Computed values

crystal	space group	case	method	remark	γ_surf [J m-2]
MgYNi2Si2	P-3m1, #164	(10-10) surface plane, 17.4-Å-thick slab	r2SCAN+rVV10	doubtful: it includes the strain energy of another functional's geometry	2.27